DFT results

compound & space group & theory & mean distance from the N site to its 4 nearest neighbours [Å] \\
\hline
Ga7AlN6Sb2 & Pm & DFT-PBEsol & 2.023 \\